Simulation summary

Rh2Y2Zn (space group No. 71)
functional: r2SCAN+D3(BJ)
formation enthalpy: -0.82 eV atom⁻¹

CaCuSn (space group No. 129)
functional: HISS
average DOS within approximately ±0.4 eV of the Fermi level: 0.376 states/eV per atom

(100) AlB2N2P surface (space group No. 119), film thickness 8.9 Å
functional: DFT-HSE06
VBM depth below vacuum: 4.97 eV

(010) Au2Rb2SeTe surface (space group No. 38), film thickness 3.5 Å
functional: SG4
remark: doubtful: the cells may differ in a second way, such as a distortion that only some of them made, so their differences needn't come from the stated change
E_vac − E_CBM: 2.42 eV

Ge4Ta4TiZr3 (space group No. 38)
functional: PET-OMat-S (machine-learned potential)
B0: 148 GPa

(010) Au4Ga2Y3 surface (space group No. 12), film thickness 4.5 Å
functional: DFT-PBEsol
E_surf: 1.32 J m⁻²

Hf2N4Ti3 (space group No. 164), C dopant on a N site (C(N)) (site 2 of 2), 1-in-16 replacement
functional: DFT-r2SCAN
average DOS within approximately ±0.4 eV of the Fermi level: 0.430 states/eV per atom

Au3CuPd2Sn6 (space group No. 12)
functional: DFT-HSE06
average DOS within approximately ±0.4 eV of the Fermi level: 0.293 states/eV per atom